Simulation summary

r2SCAN+rVV10 gives SiH2I2 on the 2×1 reconstructed Si(100) surface terminated by one Cl per dimer atom (coverage 0.85 per nm², intact) (remark: at best metastable, as a reacted form is lower in r2SCAN+rVV10) a d_min(I_ads···Cl_surf), nonbonded of 3.84 Å, a largest change in iodine-silicon bond length on adsorption of 0.008 Å and a largest change in silicon-hydrogen bond length on adsorption of 0.001 Å.